DFT results

SevenNet-0+D3(BJ) (machine-learned potential) predicts that GeN$_4$Si$_2$ (space group Cc) ([100] axis strained uniaxially by +1.6%) has a strain energy per atom of 1.633 meV/atom and a uniaxial normal stress (compression negative) of 3.256 GPa.
PET-OMat-S+D3(BJ) (machine-learned potential) predicts that ordered BaZr$_{0.5}$Ti$_{0.5}$O$_3$ (space group P4/mmm) ([001] axis strained uniaxially by +4.5%) has a strain energy per atom of 9.522 meV/atom and a uniaxial normal stress (compression negative) of 3.690 GPa.
PBEsol gives a free-standing 2D crystal of ordered MgI$_{1.25}$Br$_{0.75}$ (both in-plane lattice constants changed by +1.5%) a strain energy per atom of 2.384 meV/atom and an average in-plane stress (tensile positive) of 0.570 N/m.
GFN1-xTB (tight binding) gives zinc blende indium phosphide (space group F$\bar{4}$3m) ([110] axis strained uniaxially by -1.5%) a strain energy per atom of 1.343 meV/atom and a uniaxial normal stress (compression negative) of -1.091 GPa.
MACE-MPA-0 (machine-learned potential) gives BiCrMoSb$_3$ (space group Pm) ([100] axis strained uniaxially by +2.4%) a strain energy per atom of 3.318 meV/atom and a uniaxial normal stress (compression negative) of 1.864 GPa.
SevenNet-l3i5 (machine-learned potential) predicts that HgZnS2 (space group P3m1) (+3% uniaxial strain along [11-20], other dimensions held) has a strain energy per atom of 4.881 meV/atom and a uniaxial normal stress (compression negative) of 2.166 GPa.
SevenNet-l3i5 (machine-learned potential) gives HfMnO$_6$Sr$_2$ (space group P4/mmm) ([100] axis strained uniaxially by +4.5%) (remark: not the ground state) a strain energy per atom of 18.55 meV/atom and a uniaxial normal stress (compression negative) of 9.645 GPa.
SevenNet-0 (machine-learned potential) gives 19H-SiC (space group P3m1) (+0.5% biaxial strain in the (10-10) plane) a strain energy per atom of 0.691 meV/atom and a mean in-plane stress (negative in compression) of 2.096 GPa.
PET-OMat-S (machine-learned potential) gives ilmenite sodium antimonate (space group R$\bar{3}$) ((0001)-plane biaxial strain: +1%) a strain energy per atom of 2.224 meV/atom and a mean in-plane stress (negative in compression) of 2.599 GPa.
SevenNet-l3i5 (machine-learned potential) gives InGaAl2S5O (space group P1, #1) ((001)-plane biaxial strain: +1.5%) a strain energy per atom of 3.262 meV/atom and a mean in-plane stress (negative in compression) of 1.739 GPa.
MACE-MPA-0 (machine-learned potential) predicts that NbSbO5 (space group Cc) (-2.4% biaxial strain in the (001) plane, other dimensions held) has a strain energy per atom of 13.18 meV/atom and a mean in-plane stress (negative in compression) of -7.474 GPa.
PET-OMAD-S (machine-learned potential) gives ordered HfGe$_{0.5}$Si$_{0.5}$O$_4$ (space group I$\bar{4}$m2) ([110]–[001] shear strain: +3%) a strain energy per atom of 2.988 meV/atom and a shear stress of 2.860 GPa.